MnMoN2(001) surface (No. 57) / r2SCAN / surface energy 1.8 J m-2
CuMg3O4 (No. 221) / r2SCAN / ρ_calc 4.50 g/cm^3 / signed distance to the hull of all other phases (positive above) 30 meV atom⁻¹ / cohesive energy (E_coh) 4.94 eV per atom
Sr3Ga2N4 (No. 52), wavelength: 405, thickness: 2000, diameter: 50, bias: 3, gap: HSE06, bands: semilocal / a photodiode's simulation (drift-diffusion, with HSE06's gap and AMSET on r2SCAN's bands) / photodiode f_3dB 2.86 GHz / QE at 405 nm 100 % / bandwidth-efficiency product 2.86 GHz / saturation current density J_sat 260.7 A/cm²
Lu2(CN2)3 (R32) / HSE06 / calculated minimum direct band gap 5.03 eV / ρ_calc 4.61 g/cm^3 / signed distance to the hull of all other phases (positive above) 46 meV atom⁻¹
Hf2AlN MAX phase (P63/mmc) / r2SCAN / Λ_50 at 300 K (phonon BTE, r2SCAN) 77.2 nm / four-phonon scattering fraction for heat-carrying modes at 300 K from the Boltzmann transport equation with r2SCAN 6.9 % / r2SCAN gain in phonon thermal conductivity at 300 K with all elements monoisotopic 4.02 %
ScHf3Si4(100) surface (No. 6) / r2SCAN / surface energy 1.8 J m-2
Hf3AlB8 (No. 191) / r2SCAN / magnetic moment 0.0 μB/atom
Sc2SnC (P63/mmc) / r2SCAN / ΔH_f -0.8 eV per atom
ordered HgSe0.75S0.25(114) surface (No. 115) / r2SCAN+rVV10 / surface energy 0.3 J m-2
2H-MoTe2 (P63/mmc) / Meep, on r2SCAN+rVV10 with the gap of HSE06 / wire-grid polarizer extinction ratio at 193 nm 15.5 dB / WGP transmission T (λ = 193 nm) 28 %
CuBeGaSe3 (I-42d) / r2SCAN+rVV10 / elastic shear modulus 38 GPa / Young modulus 98 GPa
ThRe2Al2B (No. 123) / r2SCAN / ρ_calc 10.98 g/cm^3 / signed distance to the hull of all other phases (positive above) -19 meV atom⁻¹ / cohesive energy (E_coh) 6.18 eV per atom / density of states at the Fermi level 0.46 per eV per atom